Calculated properties

crystal  case  method  remark  result
a-SiO$_2$ slab with 4.1 surface OH per nm²  reaction O-H* + Hf(OiPr)4 → O-Hf(OiPr)3* + iPrOH (Hf(OiPr)4 = tetraisopropoxohafnium) at a full inhibitor layer of bis(dimethylamino)dimethylsilane (bound by SiMe2(NMe2)2 + H* → SiC4H12N* + C2H7N; 2.1 per nm²), less one molecule per cell,, at a gas pressure of 10 Pa, in a 1.45 nm² simulation cell  transition-state theory on ωB97M-V//r2SCAN+rVV10  not checked against measurements; one patch of a glass that a learned potential made; the reference layer relaxed to a lower form; the separated products may be too high; the slab has a lower form; with estimated vibrations  E$_a$,des of the gaseous product at 250 °C (Arrhenius) 0.93 eV; log10[k$_{des}$(product) (s⁻¹)] at 250 °C 8.7
a-Al$_2$O$_3$ slab with 7.2 surface OH per nm²  reaction O-H* + InMe3 → O-InMe2* + CH4 (InMe3 = trimethylindium), at a gas pressure of 10 Pa, in a 1.11 nm² simulation cell  transition-state theory on r2SCAN+rVV10  not checked against measurements; one patch of a glass that a learned potential made; the slab has a lower form; with estimated vibrations  E$_a$,des of the gaseous product at 250 °C (Arrhenius) 0.20 eV; log10 of the prefactor of desorption of the gaseous product in s⁻¹ at 250 °C 14.7; log10[k$_{des}$(product) (s⁻¹)] at 250 °C 12.7
a-TiO$_2$ slab with 4.1 surface OH per nm²  reaction O-H* + Ru(EtCp)2 → O-Ru(EtCp)* + EtCpH (Ru(EtCp)2 = bis(ethylcyclopentadienyl)ruthenium) at a full inhibitor layer of 3-hexyne (bound by hexyne + H* → C6H11*; 2.7 per nm²), less one molecule per cell,, at a gas pressure of 10 Pa, in a 1.46 nm² simulation cell  transition-state theory on optB88-vdW//r2SCAN+rVV10  not checked against measurements; one patch of a glass that a learned potential made; the separated products may be too high; with estimated vibrations  E$_a$,des of the gaseous product at 250 °C (Arrhenius) 1.49 eV; log10[k$_{des}$(product) (s⁻¹)] at 250 °C 3.9
amorphous HfO2 with 6.7 OH per nm²  reaction C6H15OSi* + H* → C6H16OSi at a full inhibitor layer of butyl(dimethylamino)dimethylsilane (bound by SiMe2(nBu)(NMe2) + H* → SiC6H15* + C2H7N; 2.5 per nm²), 1.19 nm² cell  transition-state theory on rev-vdW-DF2//r2SCAN+rVV10  r2SCAN+rVV10 missed its lab check on layers' densities and losses; one patch of a glass that a learned potential made; other bonds change too  E$_a$,des of the gaseous product at 250 °C (Arrhenius) 1.10 eV; log10[k$_{des}$(product) (s⁻¹)] at 250 °C 9.7